DFT results

La2TiO5 [Pnma], Mn on Ti's site by r2SCAN with HSE06 band edges (remark: further charges may be stable) -> acceptor ionization energy (1-/0) 2.55 eV, charge-state transition level (1-/0) under the CBM 2.57 eV, charge-state transition level (2-/1-) referenced to the VBM 3.26 eV, charge-state transition level (2-/1-) under the CBM 1.86 eV
rhombohedral MgCdTeSe [R3m, rhombohedral], V_Te center by HSE06 -> charge-state transition level (0/2+) referenced to the VBM 0.52 eV, charge-state transition level (0/2+) under the CBM 1.31 eV
rhombohedral Hf3ZrS8 [R-3m, rhombohedral], V_Hf center by r2SCAN+rVV10 with HSE06 band edges -> charge-state transition level (0/2+) referenced to the VBM 0.49 eV, charge-state transition level (0/2+) under the CBM 1.21 eV, charge-state transition level (2-/0) referenced to the VBM 1.03 eV, charge-state transition level (2-/0) under the CBM 0.67 eV, charge-state transition level (4-/2-) referenced to the VBM 1.34 eV, charge-state transition level (4-/2-) under the CBM 0.36 eV
cerussite (PbCO3) [Pnma], interstitial O by r2SCAN with HSE06 band edges -> charge-state transition level (1+/2+) referenced to the VBM 0.89 eV, charge-state transition level (1+/2+) under the CBM 3.74 eV, charge-state transition level (0/1+) referenced to the VBM 0.90 eV, donor ionization energy (0/1+) 3.73 eV, charge-state transition level (2-/0) referenced to the VBM 1.71 eV, charge-state transition level (2-/0) under the CBM 2.92 eV